Simulation summary

Formula & Case & Theory & Remark & avg. bond length (stretching bonds) [Å] \\
\hline
SiO$_2$ (amorphous, surface OH: 4.1 nm⁻²) & band of the Si-O stretch of OH bonded to Si (mixed with the bend of OH bonded to Si; Si-O stretch of O bonded to Hf and Si; the higher in wavenumber of 2 such; 2 modes per cell) at the reacting site before the step O-H* + (O)2Hf(C5H5)(NMe2)* → (O)3Hf(C5H5)* + HNMe2 (earlier: HfCp(NMe2)3 binds at O-H and loses NMe2 as HNMe2, then the grafted group loses NMe2 as HNMe2 to another O-H), 1.5 nm² cell & rev-vdW-DF2 & one small patch, and a learned potential made the glass & 1.614 \\
β-Si$_3$N$_4$(0001) (NH$_2$: 6.0 nm⁻², NH: 6.0 nm⁻²) & band of the N-C stretch of CH2 bonded to C and N (mixed with the N-C stretch of CH3 bonded to N; the higher in wavenumber of 2 such; 3 modes per cell) at the reacting site after the step N-H* + Hf(NEtMe)4 → N-Hf(NEtMe)3* + HNEtMe, 1.5 nm² cell & PBEsol & the product may have lower forms & 1.449 \\